formula	space group	case	method	calculated Eg [eV]
(110) Pd3NbMg2 surface	P4/mmm	4.1 Å thin film	DFT-HSE06	0.00
Ca3SnSe4	P4/mmm	(110) surface, 5.9 Å film	DFT-HSE06	2.28